DFT results

CsMnVCl6(11-20) surface (P312), 12.6-Å-thick slab by r2SCAN+rVV10 → net magnetization 0.78 μB/atom
Ba2Mg2AlGa (Imma) by PET-OMAD-S (machine-learned potential) → formation energy -0.22 eV/atom
LaNiCuSi2(100) surface (I-4m2), 6.1-Å-thick slab by r2SCAN → average nearest-neighbor distance ⟨d_NN⟩ 2.454 Å, slab thickness between the outermost nuclei 4.331 Å, shortest interatomic distance 2.255 Å
SrMgPdGe2(100) surface (I-4m2), 6.4-Å-thick slab by HSE06 (remark: doubtful: it includes the strain energy of another functional's geometry) → surface energy 1.04 J/m^2
L12 PtNi3(311) surface, 5.4-Å-thick slab by HISS → calculated E_g 0.00 eV
SrLa2 (P-3m1) by PBEsol → density of electronic states g(E) within roughly 0.2 eV on either side of the Fermi level 1.569 states/eV per atom, average band velocity magnitude at E_F 2.038 10⁵ m/s, VRH shear modulus G 10.74 GPa, modulus of elasticity (Hill average) 27.49 GPa, c11 41.69 GPa, c12 16.15 GPa
Ti8Zn(001) surface (I4/mmm), 7.8-Å-thick slab by WC (remark: doubtful: it includes the strain energy of another functional's geometry) → surface energy 2.00 J/m^2
TiSi4C5 (Cm), P substitutional on C (site 3 of 5), x_P = 6.67% by r2SCAN+D3(BJ) (remark: doubtful: the cell isn't fully relaxed) → total magnetization of the cell 0.469 Bohr magnetons, maximum spin magnetic moment on a single atom 0.076 Bohr magnetons
Hf4O (C2/c), Zr substitutional on Hf (14-fold site), 1 out of 24 by BEEF-vdW → substitutional energy -0.03 eV
La2AuAl7 (P4mm) by PBEsol → density of electronic states g(E) within roughly 0.4 eV on either side of the Fermi level 0.404 states/eV per atom
Pt2AuAg8 (C2/m) by PET-OMat-S (machine-learned potential) → volume per atom 17.3 A^3/atom
BaSr2Mg2In2 (R-3m), (11-20) surface, 10.4 Å film by PBEsol → calculated E_g 0.00 eV
BaCF (C2/m), N substituting for C, 1 in 8 by r2SCAN+D4 → substitutional energy -0.96 eV
RbSnCl3 (P21/m), (100) surface, 16.5 Å film by HSE06 → VBM depth below vacuum 6.42 eV
Lu4SiCCl4 (P2/m) by PBEsol+D3(BJ) → volume per atom 20.6 A^3/atom
CuSO4 (P21/m), sheet, 1 layer by HISS (remark: not the ground state) → VBM depth below vacuum 9.89 eV